DFT results

Formula  Space group  Case  Theory  Remark  Result  observed
4H-CSi  P63mc, no. 186  B_C, k configuration on the C sublattice, M(q = 0) = 1 μ_B, M(q = -1) = 0 μ_B  DFT-r2SCAN  this method missed its lab check  (0/−) defect level above the top of the valence band 0.35 eV; (0/−) defect level below the bottom of the conduction band 2.26 eV  CSi (4H, P63mc): defect level above the valence band = 300 meV (for B, acceptor, shallowest level), defect level above the valence band = 0.35 eV (for B, acceptor, shallow level)
beta-Ga2O3  -  interstitial beryllium (Be_i) diffusion, path: the lowest for long-range travel along one line, charge +2  DFT-r2SCAN  not checked against measurements  lowest principal value of the elastic dipole difference, saddle point minus orientation-averaged ground state (positive = expansive) -1.5 eV; middle principal value of the elastic dipole difference between the transition state and the orientational average of the ground state, positive for expansion 1.7 eV; highest principal value of the activation elastic dipole tensor (saddle point minus orientation-averaged ground state, positive for expansion) 6.0 eV  -
anatase (O2Ti)  -  F_O, charge state +1  DFT-r2SCAN  -  mean QTAIM charge q(O) of 2 atoms 3.1 Å from the centre of the defect -1.16 e; mean QTAIM charge q(O) of 2 atoms 3.6 Å from the centre of the defect -1.16 e; mean QTAIM charge q(O) of 2 atoms 3.8 Å from the centre of the defect -1.14 e; Q_O (Bader, single atom at r = 4.1 Å from the defect centre) -1.14 e; mean QTAIM charge q(Ti) of 2 atoms 4.3 Å from the centre of the defect 2.33 e  -
AlMe3 adsorbed on Si(100)-(2×1), with one NH2 and one H on each dimer, and every NH2 on the same side of the row  -  non-dissociative adsorption, θ = 0.85 nm⁻²  r2SCAN+rVV10  not checked against measurements  adsorption energy with respect to half a free trimethylaluminium dimer -0.80 eV  -
the reaction Si2H6* + Cl* → SiH3SiH2* + HCl* on Si-terminated C54-TiSi2(111)  -  -  r2SCAN+rVV10//rev-vdW-DF2  the same calculation in rev-vdW-DF2 missed its lab check; only an estimate, as no saddle converged  activation barrier with respect to the separately adsorbed reactants 1.15 eV  -
In-Ga-O in the amorphous phase (In:Ga at. ratio 1:1)  -  O atom (of those within 4 Å) whose 1s level changes most at an O vacancy holding two H (charge 0)  LAK ΔSCF on r2SCAN geometries  not checked against measurements; a learned potential made the glass; some sites include a lasting rearrangement of the glass  O 1s BE shift vs. the defect-free film's O mean (average of 4 sites) 0.01 eV; E_b(O 1s, lowest of 4 sites) − E_b(O 1s, defect-free film mean) -0.37 eV; ΔBE(O 1s) relative to the O mean in the defect-free film (max of 4 sites) 0.40 eV; 1σ scatter in ΔE_B(O 1s) over 4 sites 0.42 eV  -
β-N4Si3  -  Mg_Si-V_N complex, charge -2, spin 1/2, on the N site with 3 Si at a mean 1.73 Å, about Cs symmetry, nucleus: N with 3 Si at 1.72 to 1.78 Å, 1.78 Å from the atom with the most spin, mean of 2 alike  r2SCAN on HSE06 geometries  -  ¹⁴N nuclear quadrupole coupling constant -2.21 MHz; N↑ − N↓ in the atom's Voronoi cell 0.044 electrons  -
amorphous multicomponent oxide with In, Ga and Zn cations in a mole ratio of 1:1:4  -  O atom (bonded to 1 In and 3 Zn; 3.53 Å from the defect) at interstitial H (charge -1; as H on metal; nearest metals Zn at 1.7 Å, In at 2.0 Å, Zn at 2.4 Å, Zn at 3.1 Å and Ga at 3.3 Å)  LAK on r2SCAN geometries  such values missed their lab check; a learned potential made the glass; usually not the lowest form at this charge  nuclear quadrupole coupling constant C_Q of ¹⁷O 1.65 MHz  -